Crystal & Symmetry & System & Method & Result \\
\hline
Mn2VSbTe5 & - & freestanding sheet, +2% biaxial strain in its plane & DFT (PBEsol) & average nearest-neighbor distance ⟨dNN⟩ 2.827 angstrom; thickness d from the bottommost to the topmost atom 13.17 angstrom; shortest center-to-vertex distance in the Sb coordination polyhedron 2.943 angstrom; distance from Sb to its farthest first-shell neighbor 3.163 angstrom \\
Na3AgO3 & #136 & on the lattice of Na3CuO3 & DFT (PBEsol) & average nearest-neighbor distance ⟨dNN⟩ 2.085 angstrom; average Ag-site bond length (4 nearest neighbors) 1.996 angstrom \\
Pb2TiSnO6 & R3m & on the lattice of Pb2ZrSnO6 & DFT (PBE) & average nearest-neighbor distance ⟨dNN⟩ 2.079 angstrom; average Ti-site bond length (6 nearest neighbors) 2.059 angstrom \\
Mg2SnSiO6 & R3 & +3% biaxial strain in the (0001) plane, other dimensions held & DFT (PBE) & average nearest-neighbor distance ⟨dNN⟩ 1.931 angstrom; shortest center-to-vertex distance in the O coordination polyhedron 1.820 angstrom; distance from O to its farthest first-shell neighbor 2.200 angstrom \\
ordered Ge1.5Si1.5N4 & #174 & +2% uniaxial strain along [0001], other dimensions held & DFT (PBE) & average nearest-neighbor distance ⟨dNN⟩ 1.791 angstrom; shortest center-to-vertex distance in the Ge coordination polyhedron 1.858 angstrom; distance from Ge to its farthest first-shell neighbor 1.884 angstrom \\
ZrNb2N3 & #71 & +2.4% biaxial strain in the (100) plane, other dimensions held & DFT (PBE) & average nearest-neighbor distance ⟨dNN⟩ 2.237 angstrom; shortest center-to-vertex distance in the N coordination polyhedron 2.222 angstrom; distance from N to its farthest first-shell neighbor 2.347 angstrom \\
Ga2B2N3P & Pmm2 & on the lattice of Al2B2N3P & rev-vdW-DF2 & average nearest-neighbor distance ⟨dNN⟩ 1.686 angstrom; average Ga-site bond length (3 nearest neighbors) 1.744 angstrom \\
Ag2Se & #139 & on the lattice of Ag2Te & DFT (PBEsol) & average nearest-neighbor distance ⟨dNN⟩ 2.860 angstrom; average Se-site bond length (8 nearest neighbors) 2.860 angstrom \\
perovskite CsCdF3 & - & +2.4% shear strain between [001] and [110] & DFT (PBE) & average nearest-neighbor distance ⟨dNN⟩ 2.463 angstrom; shortest center-to-vertex distance in the F coordination polyhedron 2.279 angstrom; distance from F to its farthest first-shell neighbor 2.280 angstrom \\
CoNiSi4 & R-3m & +3% biaxial strain in the (0001) plane, other dimensions held & DFT (PBEsol) & average nearest-neighbor distance ⟨dNN⟩ 2.325 angstrom; shortest center-to-vertex distance in the Si coordination polyhedron 2.293 angstrom; distance from Si to its farthest first-shell neighbor 2.744 angstrom \\
2H-Ag & - & -3.6% biaxial strain in the (0001) plane, other dimensions held & DFT (PBE) & average nearest-neighbor distance ⟨dNN⟩ 2.825 angstrom; shortest center-to-vertex distance in the Ag coordination polyhedron 2.825 angstrom; distance from Ag to its farthest first-shell neighbor 2.902 angstrom \\
MoTe2 & - & freestanding sheet, -3% biaxial strain in its plane & DFT (PBEsol) & average nearest-neighbor distance ⟨dNN⟩ 2.699 angstrom; thickness d from the bottommost to the topmost atom 4.171 angstrom; shortest center-to-vertex distance in the Te coordination polyhedron 2.669 angstrom; distance from Te to its farthest first-shell neighbor 2.764 angstrom \\
Hg3AsSe4I & P63mc & +2.25% shear strain between [1-100] and [11-20] & PBE+D3(BJ) & average nearest-neighbor distance ⟨dNN⟩ 2.595 angstrom; shortest center-to-vertex distance in the Se coordination polyhedron 2.437 angstrom; distance from Se to its farthest first-shell neighbor 2.691 angstrom \\
La2ScAl3O9 & #65 & on the lattice of La2YAl3O9 & DFT (PBE) & average nearest-neighbor distance ⟨dNN⟩ 2.026 angstrom; average Sc-site bond length (12 nearest neighbors) 2.625 angstrom \\
MoFeNi2 & #47 & +3% biaxial strain in the (001) plane, other dimensions held & DFT (PBEsol) & average nearest-neighbor distance ⟨dNN⟩ 2.478 angstrom; shortest center-to-vertex distance in the Fe coordination polyhedron 2.506 angstrom; distance from Fe to its farthest first-shell neighbor 2.619 angstrom \\
ordered CeCl1.5Br1.5 & #6 & -3.6% uniaxial strain along [010], other dimensions held & DFT (PBE) & average nearest-neighbor distance ⟨dNN⟩ 2.920 angstrom; shortest center-to-vertex distance in the Cl coordination polyhedron 2.853 angstrom; distance from Cl to its farthest first-shell neighbor 3.648 angstrom \\
BaSrTi2O6 & #38 & +1.2% shear strain between [010] and [001] & DFT (PBE) & average nearest-neighbor distance ⟨dNN⟩ 2.060 angstrom; shortest center-to-vertex distance in the Sr coordination polyhedron 2.664 angstrom; distance from Sr to its farthest first-shell neighbor 3.064 angstrom \\
ordered W0.25Mo0.75S2 & #44 & +5.4% shear strain between [100] and [001] & PBE+D3(BJ) & average nearest-neighbor distance ⟨dNN⟩ 2.381 angstrom; shortest center-to-vertex distance in the Mo coordination polyhedron 2.379 angstrom; distance from Mo to its farthest first-shell neighbor 2.423 angstrom \\
MgZn4S3Se2 & #160 & -2.4% biaxial strain in the (0001) plane, other dimensions held & DFT (PBEsol) & average nearest-neighbor distance ⟨dNN⟩ 2.322 angstrom; shortest center-to-vertex distance in the Zn coordination polyhedron 2.291 angstrom; distance from Zn to its farthest first-shell neighbor 2.411 angstrom \\
KAs4O6I & #191 & +1.5% biaxial strain in the (0001) plane, other dimensions held & DFT (PBE) & average nearest-neighbor distance ⟨dNN⟩ 2.128 angstrom; shortest center-to-vertex distance in the As coordination polyhedron 1.854 angstrom; distance from As to its farthest first-shell neighbor 1.854 angstrom \\
InAlAsBi & #25 & +1.2% shear strain between [010] and [001] & DFT (PBEsol) & average nearest-neighbor distance ⟨dNN⟩ 2.609 angstrom; shortest center-to-vertex distance in the Bi coordination polyhedron 2.709 angstrom; distance from Bi to its farthest first-shell neighbor 2.845 angstrom \\
HfZrSn2S8 & #6 & +2% biaxial strain in the (001) plane, other dimensions held & PBE+D3(BJ) & average nearest-neighbor distance ⟨dNN⟩ 2.557 angstrom; shortest center-to-vertex distance in the S coordination polyhedron 2.509 angstrom; distance from S to its farthest first-shell neighbor 2.658 angstrom \\
Pb2BiTaO6 & #38 & +2.4% biaxial strain in the (001) plane, other dimensions held & DFT (PBE) & average nearest-neighbor distance ⟨dNN⟩ 2.088 angstrom; shortest center-to-vertex distance in the Ta coordination polyhedron 1.841 angstrom; distance from Ta to its farthest first-shell neighbor 1.954 angstrom \\
Sn2SiGeSe8 & - & sheet, +2.4% biaxial strain in its plane & DFT (PBE) & average nearest-neighbor distance ⟨dNN⟩ 2.590 angstrom; thickness d from the bottommost to the topmost atom 3.071 angstrom; shortest center-to-vertex distance in the Sn coordination polyhedron 2.733 angstrom; distance from Sn to its farthest first-shell neighbor 2.761 angstrom \\